Computed values

- gas-phase reaction Te(iPr)2 + NH3 → Te(iPr)(NH2) + C3H8: ωB97M(2)//PBE0-D3(BJ) (remark: not checked against measurements) reaction enthalpy at 298 K 23.0 kJ/mol
- gas-phase abstraction Ru(EtCp)(dmpd) + H → Ru(cyclo[C(CH2CH2)CHCHCHCH])(dmpd) + H2, dmpd: 2,4-dimethylpentadienyl: PW6B95-D3(BJ)//ωB97X-D3(BJ) (remark: the same calculation in ωB97M-V missed its lab check on transition metals' reaction enthalpies) reaction enthalpy at 298 K 34.9 kJ/mol
- gas-phase reaction Pt(CH3)2(cod) → Pt(CH3)(cod) + CH3, cod: 1,5-cyclooctadiene: optB88-vdW//PBE0-D3(BJ) (remark: not checked against measurements) reaction enthalpy at 298 K 289.3 kJ/mol
- the gas-phase reaction V(OiPr)4 + H2O → V(OH)(OiPr)3 + iPrOH: ωB97M-V//PBE0-D3(BJ) (remark: not checked against measurements) reaction enthalpy at 298 K 15.8 kJ/mol, Gibbs energy of reaction at 298 K and 1 bar 4 kJ/mol, Gibbs energy of reaction at 500 K and 1 bar -6 kJ/mol, Gibbs energy of reaction at 700 K and 1 bar -16 kJ/mol